[DFT (PBEsol)] Nb4B2SnS in P-6m2: lowest ω_opt(Γ) (< 0 if imaginary) = 91.78 cm⁻¹, phonon-limited basal-plane resistivity at 300 K = 16.71 micro-ohm cm, e-ph resistivity at 300 K (I ∥ c) = 31.73 micro-ohm cm, λe-ph = 0.334, electronic mean free path ℓ at 300 K = 7.577 nm